DFT results

Task: estimate the r2SCAN result for Tm₃LaS₆ (P2₁/m, no. 11) (remark: 4f levels left out).
Answer: formation energy relative to the convex hull 0.0 meV atom⁻¹ and volumetric mass density 5.99 g cm⁻³